DFT results

SnHfS4 (P3m1, #156); LDA (VWN); calculated VBM–CBM gap: 1.00 eV